{"compound": "nickel monoxide", "space_group": "R-3m", "system": "chromium dopant on a nickel site, 1 in 14", "method": "DFT (PBEsol)", "remark": "doubtful: the moment doesn't fit the electron count, so bands are partly filled on this k-mesh", "total spin moment m_s of the cell [μ_B]": 1.556, "maximum site-projected spin moment [μ_B]": 2.724}
{"compound": "CaAuAs", "space_group": "P6_3/mmc", "system": "lanthanum dopant on a calcium site, 12.5% La", "method": "DFT (PBEsol)", "remark": "doubtful", "total spin moment m_s of the cell [μ_B]": 0.172, "maximum site-projected spin moment [μ_B]": 0.021}
{"compound": "HfGeZrTiO8", "space_group": "Pm", "system": "N substituting for O (next to 1 Hf and 2 Ti), 6.25% N", "method": "BLYP", "total spin moment m_s of the cell [μ_B]": 0.999, "maximum site-projected spin moment [μ_B]": 0.508}
{"compound": "calcium indium oxide", "space_group": "Fd-3m", "system": "neutral calcium vacancy, 28-atom cell", "method": "PBE+D3", "total spin moment m_s of the cell [μ_B]": 2, "maximum site-projected spin moment [μ_B]": 0.509}